| Crystal | Space group | System | Method | Result |
|---|---|---|---|---|
| MgSnSTe | P4/mmm | at 1 GPa | GGA-PBE | electronic DOS in a window of about ±0.2 eV centered on the Fermi energy 0.099 states/eV per atom |
| Ag2NiSn | Pm | +1.5% biaxial strain in the (001) plane | r²SCAN | electronic DOS in a window of about ±0.2 eV centered on the Fermi energy 0.397 states/eV per atom; E_strain 2.595 meV/atom; average in-plane stress (tensile positive) 1.587 GPa |